[r²SCAN] rhombohedral TaGe₂Sb(112̄0) surface in R3m, #160, 5.5 Å film: density of states within about 0.2 eV of the Fermi energy = 0.581 states/eV per atom
[vdW-DF-C09] monoclinic MoFeSi₂(001) surface in P2₁, #4, 4.7 Å film: density of states within about 0.2 eV of the Fermi energy = 0.902 states/eV per atom, degree of spin polarisation around EF = -32.81 %, maximum local spin moment = 1.773 μ_B
[PBEsol] hR3-CaSi₂(101̄1) surface, 19.4 Å film: density of states within about 0.2 eV of the Fermi energy = 0.348 states/eV per atom
[r2SCAN+rVV10] orthorhombic ordered NiGe₀.₅Si₀.₅(010) surface in Pmc2₁, #26, 11.5 Å film: density of states within about 0.2 eV of the Fermi energy = 0.502 states/eV per atom
[PBE] cubic Mo₂WTa(110) surface in Fm3̄m, #225, 9.0 Å film (remark: doubtful): density of states within about 0.2 eV of the Fermi energy = 0.693 states/eV per atom
[PBEsol] hexagonal TiSe in P6₃/mmc, #194: density of states within about 0.2 eV of the Fermi energy = 0.558 states/eV per atom
[PBEsol] rock salt HfC(001) surface, 4.6 Å film (remark: doubtful): density of states within about 0.2 eV of the Fermi energy = 0.121 states/eV per atom
[r²SCAN] hexagonal Sn₂CuAu(112̄0) surface in P6̄m2, #187, 6.3 Å film (remark: doubtful): density of states within about 0.2 eV of the Fermi energy = 0.392 states/eV per atom
[PBEsol] hcp Rh in P63/mmc, (0001) surface, 6.5 Å film: density of states within about 0.2 eV of the Fermi energy = 2.079 states/eV per atom
[PBE] hexagonal SnAuLi(101̄0) surface in P6₃/mmc, #194, 4.1 Å film: density of states within about 0.2 eV of the Fermi energy = 0.724 states/eV per atom
[PBEsol+SOC] Al, slab model of the (001) surface, about 10 Å thick, with Ni for the outermost Al (remark: doubtful): density of states within about 0.2 eV of the Fermi energy = 0.496 states/eV per atom
[optB86b-vdW] WAlN2 in P3m1: density of states within about 0.2 eV of the Fermi energy = 0.692 states/eV per atom, ⟨vF⟩ = 2.368 10⁵ m/s
[PBEsol] orthorhombic ordered TaAs₀.₅P₀.₅(010) surface in Imm2, #44, 6.8 Å film: density of states within about 0.2 eV of the Fermi energy = 0.525 states/eV per atom
[rev-vdW-DF2] orthorhombic W₂NbSi₆ in Fmmm, #69: density of states within about 0.2 eV of the Fermi energy = 0.275 states/eV per atom
[LDA] C49 ZrSi₂(001) surface, 7.4 Å film: density of states within about 0.2 eV of the Fermi energy = 0.407 states/eV per atom
[r²SCAN] orthorhombic TiNb in Cmmm, #65: density of states within about 0.2 eV of the Fermi energy = 1.533 states/eV per atom, ⟨vF⟩ = 3.802 10⁵ m/s
[PBE] monoclinic ordered Ta₀.₅Nb₀.₅Ga₃(010) surface in C2/m, #12, 9.6 Å film: density of states within about 0.2 eV of the Fermi energy = 0.468 states/eV per atom
[PBE] MoOS in Cmmm, (100) surface, 6.9 Å film: density of states within about 0.2 eV of the Fermi energy = 0.577 states/eV per atom
[r²SCAN] monoclinic NbTaHf₂C₄(010) surface in C2/m, #12, 8.1 Å film: density of states within about 0.2 eV of the Fermi energy = 0.254 states/eV per atom
[PBE] orthorhombic WTaO₄ in Cmmm, #65: density of states within about 0.2 eV of the Fermi energy = 0.442 states/eV per atom
[r²SCAN] Cu2TlSe2 in I4/mmm, (100) surface, 3.8 Å film: density of states within about 0.2 eV of the Fermi energy = 0.310 states/eV per atom
[PBEsol] tetragonal BiY₂O₂(101) surface in I4/mmm, #139, 3.7 Å film: density of states within about 0.2 eV of the Fermi energy = 0.343 states/eV per atom
[LDA] hexagonal WP(112̄0) surface in P6̄m2, #187, 9.6 Å film: density of states within about 0.2 eV of the Fermi energy = 0.736 states/eV per atom
[r²SCAN] TiMoAl4 in C2/m, (001) surface, 18.1 Å film: density of states within about 0.2 eV of the Fermi energy = 0.433 states/eV per atom